A neutral Rh-on-Mg antisite defect in Mg3Rh3In (R-3m, no. 166) (28-atom cell, from the pure elements) was studied in hybrid DFT (HSE06) (remark: doubtful: it includes the strain energy of another functional's geometry), where its defect formation energy equals 2.2 eV.

Within SevenNet-l3i5 (machine-learned potential), substitutional Hf on the Ti site in TiNb4WC4 (P-1, no. 2) (1 in 4) is found to have a ΔE_sub of 0.1 eV.

Within rVV10, substitutional Br on the Cl site (site 4 of 4) in W2NCl8 (P-1, no. 2) (1 in 24) is found to have a ΔE_sub of 0.4 eV.

Within DFT (PBEsol), a SrNiGeN(1 0 0) slab (P4/nmm, no. 129) (3.8 Å film) is found to have a surface energy σ of 1.2 J/m².

Within DFT (LDA), a neutral Ga-on-Te antisite in Y4GaTeSe2 (P2/m) (32-atom cell, from the pure elements) (remark: doubtful: it includes the strain energy of another functional's geometry) is found to have a defect formation energy of 2.1 eV.

a TiNiCuAl(1 1 0) slab (F-43m, no. 216) (8.3 Å film) was studied in DFT (LDA), where its computed band-gap energy equals 0.0 eV.

A neutral vacant W site (site 2 of 2) in W4Mo3 (C2/m, no. 12) (28-atom cell) was studied in DFT (r2SCAN), where its DOS within ~0.4 eV of EF equals 0.530 states/eV per atom.

A neutral Sb-on-Al antisite defect (site 4 of 4) in Al3P2Sb (P-4m2, no. 115) (48-atom cell) was studied in DFT (r2SCAN), where its computed maximum gap around the Fermi energy equals 0.351 eV and its computed gap between the highest occupied and lowest unoccupied levels equals 0.000 eV.

Within DFT (PBEsol), Mg2Ta2O7 (P-1, no. 2) is found to have a polycrystalline transverse sound velocity of 2.827 km/s and a θD from elastic constants of 404.4 K.

an Ag3Zn3Al(0001) slab (P63/m, no. 176) (4.4 Å film) was studied in PET-OMat-S (machine-learned potential), where its surface energy σ equals 0.6 J/m².

a FeCo3Ni3(11-20) slab (R3m, no. 160) (3.7 Å film) was studied in PBEsol+DMFT, where its maximum long-time d-shell magnetic moment in the paramagnetic phase equals 2.669 μB and its largest instantaneous d-shell magnetic moment equals 2.854 μB.

Within optPBE-vdW, a PuOsB4(0 1 0) slab (Cmmm, no. 65) (4.7 Å film) (remark: not the ground state) is found to have a WF of 3.5 eV.

A neutral vacant Y site in MgLa2YCo (P4/mmm, no. 123) (30-atom cell) was studied in hybrid DFT (HSE06), where its DOS within ~0.4 eV of EF equals 0.897 states/eV per atom.

Ir8SiO15 (P1, no. 1) (far pair) was studied in PET-OMAD-S (machine-learned potential), where its E(pair) − E(isolated defects) equals -0.442 eV.

Within DFT (r2SCAN), LaRhNiSi2 (I-4m2, no. 119) is found to have a V/N of 17 Å³ per atom.

Within hybrid DFT (HSE06), a (0 1 0) slab of vanadyl molybdate (VMoO5) (Cm, no. 8) (3.7 Å film) is found to have a largest single-site spin moment (m_max) of 0.754 μB.

Within DFT (r2SCAN), Nb4NiGa (P4/mcc, no. 124) is found to have an a-axis lattice constant of 6.268 Å and a unit-cell parameter c of 4.995 Å.

a LaAgSeTe(11-20) slab (R-3m, no. 166) (9.5 Å film) was studied in DFT (PBEsol), where its IP equals 4.6 eV.

Within DFT (PBEsol), CrHfCN (Cm, no. 8) is found to have a largest single-site spin moment (m_max) of 1.852 μB.

Within HSE06+D3(BJ), a neutral Ta-on-Ti antisite defect in Ti2TaMoS8 (Imm2, no. 44) (24-atom cell, from the pure elements) (remark: doubtful: it includes the strain energy of another functional's geometry) is found to have a defect formation energy of 0.8 eV.

Within DFT (PBEsol), a neutral Cl vacancy in MnBiS2Cl (Pnma) (40-atom cell, from the pure elements) (remark: not the ground state) is found to have a defect formation energy of 2.9 eV.

Li2RuBr6 (R-3) was studied in DFT (LDA), where its largest single-site spin moment (m_max) equals 1.232 μB.

Within TM, substitutional Ag on the Cu site (site 2 of 2) in Cu3VS2Te2 (Cmm2, no. 35) (1 in 12) (remark: doubtful: it includes the strain energy of another functional's geometry) is found to have a ΔE_sub of 0.4 eV.

The (101) surface of Ti5In4Al (P4/mmm) (8.7 Å film) was studied in HSE12s, where its computed band-gap energy equals 0.0 eV.

BaRh4SO7 (R-3m) (far pair) was studied in hybrid DFT (HSE06) (remark: doubtful: it includes the strain energy of another functional's geometry), where its E(pair) − E(isolated defects) equals -0.055 eV.

MoW2Pt6Cu3 (Cmmm, no. 65) was studied in AM05 (remark: doubtful: it includes the strain energy of another functional's geometry), where its enthalpy of mixing ΔH_mix from the P4/mmm end members WPt2Cu and MoPt2Cu equals -2.036 meV atom⁻¹.

Within HISS, a (11-20) slab of molybdenum hemicarbide (Mo2C) (R-3m, no. 166) (5.9 Å film) is found to have a DOS within ~0.2 eV of EF of 0.415 states/eV per atom.

Within r²SCAN+SOC, a CaRuIrSi2(1 0 0) slab (I-4m2, no. 119) (8.2 Å film) is found to have a WF of 4.3 eV.

The (10-10) surface of Ta2NbP3 (R32) (9.9 Å film) was studied in DFT (r2SCAN), where its surface energy σ equals 2.6 J/m².

Within rev-vdW-DF2, Al2Sn2Si2O11 (P-1) is found to have a ΔHf of -2.4 eV atom⁻¹.

Substitutional Pb on the Sb site (next to 6 Se) in ScSbSe2Te (P1, no. 1) (1 in 6) was studied in HSE06+D3(BJ), where its ΔE_sub equals -0.1 eV.

Within hybrid DFT (HSE06), Sn2Ge5Si (Pm, no. 6) is found to have a DOS within ~0.4 eV of EF of 0.023 states/eV per atom.